DFT results

Bi2AlS4Cl in C2/m, at 1.5 GPa by PBEsol (remark: doubtful: it relaxed to a cell whose proportions differ from the given one's by over 8%) -> average electron effective mass 0.27 m_e
calcium astatide in P-3m1, No. 164, +2% (0001) biaxial strain by PBEsol -> average electron effective mass 0.21 m_e
arsenic monoselenide in C2/c, No. 15, at 3 GPa by rMS-RPBEl (remark: doubtful) -> average electron effective mass 0.50 m_e
caesium hexafluoroplatinate(IV) in P-3m1, No. 164 by rev-vdW-DF2 -> average electron effective mass 3.53 m_e
Cd2Na2AsP in P-4m2, No. 115 by r²SCAN (remark: doubtful: the gap is so narrow that the bands may be inverted) -> average electron effective mass 0.03 m_e
PbH3BrClF in Pnma, No. 62, using the SnH3BrClF cell parameters by HISS -> average electron effective mass 1.41 m_e
TiO2 in I41/a, on the lattice of NbO2 by optPBE-vdW -> average electron effective mass 1.32 m_e [measured: unstrained TiO2 (anatase, I41/amd): electron mass 1 m_e (approximate)]
CdPb6Te7 in I4/mmm, No. 139 by PBEsol -> average electron effective mass 0.14 m_e
CsClF2 in R-3m, No. 166 by HSE06 (remark: doubtful: it relaxed to a cell whose proportions differ from the given one's by over 8%) -> average electron effective mass 1.12 m_e
Be5Cd3S4Se4 in P3m1, No. 156, at 16 GPa by r²SCAN -> average electron effective mass 0.33 m_e
C54H58Ge2 in P-1 by rVV10 (remark: doubtful) -> average electron effective mass 1.56 m_e
carbon disulphide in P4_2/mnm, No. 136 by rVV10 -> average electron effective mass 1.03 m_e
Ga2B2P3Sb in R3m, No. 160, (0001) plane strained biaxially by +4.5%, remaining dimensions unchanged by LAK -> average electron effective mass 0.20 m_e
C4H6O2 in P2_1/c, No. 14, at 6 GPa by r2SCAN+D4 (remark: doubtful) -> average electron effective mass 5.73 m_e
AgAsF4 in P4/mmm, No. 123 by PBEsol -> average electron effective mass 0.49 m_e
SrPb4Se4S in Immm, -3% biaxial strain in the (100) plane, other dimensions held by r²SCAN -> average electron effective mass 0.26 m_e